Computed values

intermetallic Sc₃IrZn₂ (Cmmm, no. 65) | r2SCAN | unscreened Drude plasma energy 3.99 eV | minimum principal-axis bare plasma energy ħω_p,min 3.36 eV | lowest plasmon energy ħω_pl 13.47 eV | plasmonic quality factor −ε_1/ε_2 at 633 nm 0.09 | solar-weighted absorptance of an optically thick sample 46 % | visible light transmission (VLT) through a 10 nm film 31 %
Y₄SiSe₃ (Pm-3m, no. 221) | r2SCAN | unscreened Drude plasma energy 4.30 eV | lowest plasmon energy ħω_pl 16.67 eV | solar-weighted absorptance of an optically thick sample 54 % | visible light transmission (VLT) through a 10 nm film 55 % | mean ε2 over 800–2500 nm (interband only, no Drude term) 10
CaMg4Ge2 (P42/mnm) | r2SCAN | unscreened Drude plasma energy 2.96 eV | minimum principal-axis bare plasma energy ħω_p,min 2.61 eV | lowest plasmon energy ħω_pl 12.88 eV | solar-weighted absorptance of an optically thick sample 45 % | visible light transmission (VLT) through a 10 nm film 16 % | bandwidth of hyperbolic dispersion 0.00 eV
Pd₄CuSb (palladium copper antimonide) (C2/m, no. 12) | r2SCAN | unscreened Drude plasma energy 5.56 eV | minimum principal-axis bare plasma energy ħω_p,min 4.63 eV | plasmonic quality factor −ε_1/ε_2 at 633 nm 0.50 | solar-weighted absorptance of an optically thick sample 33 % | visible light transmission (VLT) through a 10 nm film 29 % | bandwidth of hyperbolic dispersion 0.00 eV